Computed values

formula & symmetry & method & result \\
\hline
SrScPt$_2$ & R$\bar{3}$m & r²SCAN & interband ε$_2$ averaged over 800–2500 nm 24 \\
Sr$_2$Pt$_3$AgSi$_4$ & P$\bar{4}$m2 & r²SCAN & real permittivity ε′ at 633 nm -9.3; imaginary dielectric function ε$_2$(633 nm) 12 \\
Ru9Al3B8 & P-62m & r²SCAN & average volume per atom 10.5 Å³ per atom \\
Mg$_4$NiAg & P4/mmm & r²SCAN & nickel 3d occupation number per atom 9.1; mean energy of the filled nickel 3d states measured from the Fermi level -1.52 eV; silver 4d occupation number per atom 9.9; mean energy of the filled silver 4d states measured from the Fermi level -5.51 eV \\